DFT results

[PET-OMat-S (machine-learned potential)] cubic Al12Mo (Im-3), applied [110]–[001] shear of +0.75%: energy relative to the unstrained cell = 0.143 meV/atom, shear stress = 0.369 GPa
[MACE-MPA-0 (machine-learned potential)] cubic Ir3CoHf4Sb4 (P-43m), +3% strain applied along the [111] axis: energy relative to the unstrained cell = 10.07 meV/atom, uniaxial stress, positive in tension = 5.375 GPa
[PET-OMat-S (machine-learned potential)] CrTe2, 2D sheet, uniaxial strain ε_xx = +0.8%, x ∥ shortest lattice vector: energy relative to the unstrained cell = 0.153 meV/atom, uniaxial stress, positive in tension = 0.178 N/m
[MACE-MPA-0 (machine-learned potential)] rhombohedral AlGa2InO6 (R3), applied [0001]–[11-20] shear of +3.38%: energy relative to the unstrained cell = 2.703 meV/atom, shear stress = 2.470 GPa
[PET-OMat-S+D3(BJ) (machine-learned potential)] hexagonal AlBNAs (P-6m2), +0.5% (0001) biaxial strain: energy relative to the unstrained cell = 1.243 meV/atom, mean in-plane stress, positive in tension = 2.563 GPa
[optB88-vdW] monoclinic PdPtTeSe3 (Pc), +1% (001) biaxial strain (remark: doubtful: it relaxed to a cell whose proportions differ from the given one's by over 8%): energy relative to the unstrained cell = 1.364 meV/atom, mean in-plane stress, positive in tension = 0.906 GPa
[SevenNet-0 (machine-learned potential)] LaYO3 (P3m1), -1.2% uniaxial strain along [1-100]: energy relative to the unstrained cell = -0.040 meV/atom, uniaxial stress, positive in tension = -0.004 GPa
[rev-vdW-DF2] monoclinic Ge4SSe2Te (Pm), -2.25% uniaxial deformation along [010], cell otherwise fixed: energy relative to the unstrained cell = 3.594 meV/atom, uniaxial stress, positive in tension = -2.059 GPa
[GFN1-xTB (tight binding)] trigonal GaIn5P6 (P3m1), -0.75% strain applied along the [0001] axis: energy relative to the unstrained cell = 0.480 meV/atom, uniaxial stress, positive in tension = -0.733 GPa
[PBE+D3(BJ)] rhombohedral MoSTe (R3m), +1.2% (0001) biaxial strain: energy relative to the unstrained cell = 3.709 meV/atom, mean in-plane stress, positive in tension = 2.388 GPa
[PET-OMat-S+D3(BJ) (machine-learned potential)] wurtzite CuCl (P63mc), +1% uniaxial strain along [1-100]: energy relative to the unstrained cell = 0.137 meV/atom, uniaxial stress, positive in tension = 0.242 GPa
[r2SCAN meta-GGA] monoclinic Hg3Cd2ZnS3Te3 (Cm), -0.5% (001) biaxial strain: energy relative to the unstrained cell = 0.393 meV/atom, mean in-plane stress, positive in tension = -0.430 GPa
[Stillinger-Weber (force field)] orthorhombic Hg2Cd2SeSTe2 (Pmm2), (010) biaxial strain, ε_∥ = -2.25%, ε_⊥ = 0: energy relative to the unstrained cell = 10.44 meV/atom, mean in-plane stress, positive in tension = -2.577 GPa
[PET-OMAD-S (machine-learned potential)] spinel Ga2MgO4, +2% (001) biaxial strain: energy relative to the unstrained cell = 4.814 meV/atom, mean in-plane stress, positive in tension = 3.523 GPa
[r²SCAN+rVV10] rhombohedral NbNaO3 (R3m), +2.4% (0001) biaxial strain: energy relative to the unstrained cell = 12.18 meV/atom, mean in-plane stress, positive in tension = 6.517 GPa
[GGA-PBEsol] HfZrSi2O8 (I-4), -2% uniaxial strain along [001]: energy relative to the unstrained cell = 3.686 meV/atom, uniaxial stress, positive in tension = -5.959 GPa
[GGA-PBE] rhombohedral Co3FeS8 (R-3), (0001) biaxial strain, ε_∥ = +2%, ε_⊥ = 0 (remark: doubtful): energy relative to the unstrained cell = 9.546 meV/atom
[PET-OMAD-S (machine-learned potential)] ZrW5N6 (P-31m), +1% uniaxial strain along [1-100]: energy relative to the unstrained cell = 1.246 meV/atom, uniaxial stress, positive in tension = 3.800 GPa
[PET-OMAD-S (machine-learned potential)] hexagonal HfSiC2 (P63mc), +0.5% (0001) biaxial strain: energy relative to the unstrained cell = 0.626 meV/atom, mean in-plane stress, positive in tension = 1.525 GPa
[DFT-LDA] tetragonal In2CuLiSe4 (I-4), -3.6% (001) biaxial strain: energy relative to the unstrained cell = 11.04 meV/atom, mean in-plane stress, positive in tension = -2.096 GPa
[MACE-MPA-0 (machine-learned potential)] WMoO6, sheet, +0.5% uniaxial strain along a shortest lattice vector: energy relative to the unstrained cell = 0.226 meV/atom, uniaxial stress, positive in tension = 0.809 N/m
[PET-OMat-S+D3(BJ) (machine-learned potential)] InNbO4 (P2/c), +5.4% shear strain between [001] and [010]: energy relative to the unstrained cell = 7.138 meV/atom, shear stress = 3.380 GPa
[GGA-PBE] trigonal GaIn5N6 (P3m1), +1% uniaxial deformation along [0001], cell otherwise fixed: energy relative to the unstrained cell = 0.979 meV/atom, uniaxial stress, positive in tension = 2.272 GPa
[GGA-PBE] rhombohedral AlBiO3, +2% (0001) biaxial strain: energy relative to the unstrained cell = 10.49 meV/atom, mean in-plane stress, positive in tension = 7.074 GPa
[DFT-LDA] CuAu-ordered GaSb0.5As0.5, -0.8% (110) biaxial strain: energy relative to the unstrained cell = 0.961 meV/atom, mean in-plane stress, positive in tension = -0.802 GPa
[rSCAN] monoclinic Al4CdO7 (C2/c), +2.4% uniaxial deformation along [100], cell otherwise fixed: energy relative to the unstrained cell = 3.811 meV/atom, uniaxial stress, positive in tension = 4.793 GPa
[GGA-PBEsol] tetragonal ordered Hf0.25Zr0.75N (P4/mmm), +2.4% (001) biaxial strain (remark: doubtful: it includes the strain energy of another functional's geometry): energy relative to the unstrained cell = 41.50 meV/atom
[r2SCAN meta-GGA] rhombohedral NbScC2 (R-3m), +1% (0001) biaxial strain (remark: doubtful: it includes the strain energy of another functional's geometry): energy relative to the unstrained cell = 3.315 meV/atom
[GGA-PBEsol] cubic TaKO3 (Pm-3m), -2% (001) biaxial strain: energy relative to the unstrained cell = 17.13 meV/atom, mean in-plane stress, positive in tension = -11.36 GPa
[MACE-MPA-0 (machine-learned potential)] monoclinic NiFe2 (C2/m), -1% (001) biaxial strain: energy relative to the unstrained cell = 1.174 meV/atom, mean in-plane stress, positive in tension = -1.675 GPa
[SevenNet-0 (machine-learned potential)] rhombohedral Zr2CN (R-3m), +1.5% (0001) biaxial strain: energy relative to the unstrained cell = 6.952 meV/atom, mean in-plane stress, positive in tension = 5.738 GPa
[GGA-PBEsol] hexagonal WO3 (P6/mmm), -1.6% uniaxial strain along [0001]: energy relative to the unstrained cell = 7.823 meV/atom, uniaxial stress, positive in tension = -10.24 GPa